Calculated properties

compound  case  theory  remark  result
otherwise H-covered Ge(001)-2×1, with its top layer of Si  reaction Cl* + H* → HCl(g) (recombinative desorption) with one atom from each of two neighbouring top atoms that aren't dimerised (SiH-Cl and SiH-H), 2.56 nm² cell  transition-state theory on rev-vdW-DF2//r2SCAN+rVV10  r2SCAN+rVV10 missed its lab check on barriers; a lower path may exist  log k (base 10, s⁻¹), 300 °C -3.6; log k (base 10, s⁻¹), 400 °C -1.2; log k (base 10, s⁻¹), 500 °C 0.7
CH$_{3}$-passivated Si(111) with one CH$_{3}$ per outermost Si atom  etch step (*Si)3Si(CH3) + HF(g) + HF(g) → (*Si)2SiF(CH3) + *SiH + HF(g) (HF breaking the Si-Si back bond, with a second HF as the proton's relay), 1.15 nm² cell  transition-state theory on r2SCAN+rVV10  this method missed its lab check on barriers  base-10 logarithm of the first-order rate constant in s⁻¹ for reaction of the adsorbed reactant at 25 °C -18.4; base-10 logarithm of the first-order rate constant in s⁻¹ for reaction of the adsorbed reactant at 250 °C -6.5; base-10 logarithm of the first-order rate constant in s⁻¹ for reaction of the adsorbed reactant at 600 °C -0.2
non-crystalline SiO$_{2}$ carrying 4.1 Si-CH$_{3}$ moieties per nm²  etch step (*O)3Si(CH3) + HF(g) + HF(g) → (*O)3SiF + CH4(g) + HF(g) (HF replacing CH3, with a second HF as the proton's relay), at the Si that starts bonded to O at 1.62, O at 1.64, O at 1.67 and C at 1.85 Å, whose 1.85 Å bond breaks, 1.45 nm² cell  transition-state theory on HSE06-D3(BJ)//r2SCAN+rVV10  r2SCAN+rVV10 missed its lab check on barriers; may include the release of crowding strain; one patch of a glass that a learned potential made; one site of one small amorphous model  base-10 logarithm of the first-order rate constant in s⁻¹ for reaction of the adsorbed reactant at 25 °C -27.9; base-10 logarithm of the first-order rate constant in s⁻¹ for reaction of the adsorbed reactant at 250 °C -11.2; base-10 logarithm of the first-order rate constant in s⁻¹ for reaction of the adsorbed reactant at 600 °C -2.3
otherwise clean Si(001)-2×1 with one C atom at the nearest like top-layer site not bonded to the site  reaction SiH3* → SiH2* + H* (decomposition of an adsorbed fragment; the group's H moves to a surface Si atom that is three or more bonds from its site, and its Si atom bonds to a surface Si atom that is bonded to its site) at the two atoms of one dimer (Si-SiH3 and Si-H), 2.36 nm² cell  transition-state theory on rev-vdW-DF2//r2SCAN+rVV10  r2SCAN+rVV10 missed its lab check on barriers; a bare dimer is flat rather than buckled in some state; a lower path may exist; a spin crossing wasn't calculated; a structure isn't fully relaxed; its electronic state is in doubt  log k (base 10, s⁻¹), 400 °C 4.7; log k (base 10, s⁻¹), 600 °C 6.5; log k (base 10, s⁻¹), 800 °C 7.6; log k (base 10, s⁻¹), 1000 °C 8.4